First-principles data

the gas-phase reaction Cr(CO)5(N2) → Cr(CO)5 + N2 was studied in CCSD(T)//PBE0-D3(BJ), where its bond dissociation enthalpy at 298 K equals 91.9 kJ/mol. SiH3CH3 on the Sc/Si-terminated ScSi(010) surface (c < a < b setting) was studied in rev-vdW-DF2, where its zero-point energy change on adsorption equals -0.02 eV, its net Bader charge on the adsorbate equals -0.81 e, its work function change on adsorption (one adsorbate per 1.16 nm²) equals 0.57 eV and its highest harmonic wavenumber of the adsorbate equals 3018 cm-1. Within rev-vdW-DF2, Co2Al9 (space group P21/c) (remark: not checked against measurements) is found to have a harmonic free energy of formation at 200 °C of -0.317 eV/atom, a harmonic free energy of formation at 300 °C of -0.313 eV/atom and a harmonic free energy of formation at 400 °C of -0.310 eV/atom. Within r2SCAN, C_O–Ti_Zr in baddeleyite (ZrO2) (charge -2, at a 4-fold site of O, C1 symmetry) (remark: the structure may be metastable in r2SCAN) is found to have a bond length C-Ti (at the defect) of 1.886 Å and a net spin moment of 0 μB. oxygen vacancy in amorphous indium–gallium oxide (In:Ga atomic ratio 1:5) (180-atom sample no. 2) was studied in HISS (remark: a learned potential made the glass; not checked against measurements), where its transition level below conduction band (+2/0, between each charge's most stable site) equals 0.29 eV. HCOOH* dissociation into HCO* and OH* on Ni(111) was studied in RPBE//rev-vdW-DF2 (remark: not checked against measurements), where its reaction energy (each species adsorbed separately) equals 0.25 eV. Within r2SCAN+rVV10//rev-vdW-DF2, RuO(OH)* dissociation into RuO* and OH* on Ru(0001) (remark: the same calculation in rev-vdW-DF2 missed its lab check) is found to have an activation barrier from the adsorbed reactant of 0.72 eV. MoCl5 adsorbed on a full inhibitor layer of 1-hexyne (bound by BuCCH → C6H9* + ½ H2; 5.9 per nm²) on bare Mo(110) (1.54 nm² cell) was studied in rev-vdW-DF2//r2SCAN+rVV10 (remark: not checked against measurements; the adsorbed precursor is ionized, so this holds only at about one per cell), where its molecular adsorption energy (negative if bound) equals -0.92 eV. Within PBE0-D3(BJ)//ωB97X-D3(BJ), the gas-phase dissociative ionization e⁻ + Hdmap → (CH3)2NCH2CHCH3⁺ (rearranged) + OH + 2 e⁻ (parent molecule: 1-dimethylamino-2-propanol) is found to have a thermochemical threshold energy at 0 K of 8.82 eV. As_N–B_Ga in wurtzite GaN (charge 0, atom: Ga with 3 N at 1.93 to 1.94 Å and 1 As at 2.28 Å, 2.3 Å from the defect) was studied in r2SCAN, where its Bader charge of Ga (ground state) equals 1.39 e and its change in the Bader charge of Ga (from the perfect crystal) equals -0.22 e. (cyclopentadienyl)tris(dimethylamido)hafnium adsorbed on a full inhibitor layer of isopropanol (bound by iPrOH + OH* → C3H7O* + H2O; 5.0 per nm²) on amorphous HfO2 surface with an OH density of 6.7 nm⁻² (1.19 nm² cell) was studied in transition-state theory on ωB97M-V//r2SCAN+rVV10 (remark: not checked against measurements; one patch of a glass that a learned potential made; with estimated vibrations), where its Arrhenius activation energy of molecular desorption (250 °C) equals 0.78 eV, its log10 of the rate constant of molecular desorption in s⁻¹ (150 °C) equals 9.8, its log10 of the rate constant of molecular desorption in s⁻¹ (250 °C) equals 11.6 and its log10 of the rate constant of molecular desorption in s⁻¹ (350 °C) equals 12.8. SiH3(NEt2) adsorbed on bare cubic TaN(100), distorted (coverage 0.65 per nm², intact) was studied in r2SCAN+rVV10 (remark: the thin slab distorts; the surface is metastable, as it has a lower form; at best metastable, as a reacted form is lower in r2SCAN+rVV10), where its deformation energy of the surface equals 0.54 eV, its deformation energy of the adsorbate equals 2.58 eV, its interaction energy of the deformed adsorbate and surface equals -5.46 eV and its nonlocal dispersion term of the adsorption energy equals -0.68 eV. A freestanding 1.36 nm thick membrane with (111) surface orientation, made of Pt (space group Fm-3m) (6 atomic layers) was studied in PBEsol, where its density of states at the Fermi level equals 1.96 states/(eV atom). Within CCSD(T)//PBE0-D3(BJ), the gas-phase reaction N2 → 2 N (remark: not checked against measurements) is found to have a reaction enthalpy at 298 K of 920.9 kJ/mol. Within B2GP-PLYP-D3(BJ)//ωB97X-D3(BJ), the gas-phase dissociative electron attachment e⁻ + HfMe2 → HfMe + CH3⁻ (remark: not checked against measurements; the spin-orbit correction may lower a closed shell slightly too much) is found to have a thermochemical threshold energy at 0 K of 3.07 eV. gaseous Si(NMe2)(OH)⁺ (doublet, cation of: (dimethylamido)(hydroxo)silicon) was studied in ωB97X-D3(BJ), where its zero-point energy equals 2.666 eV.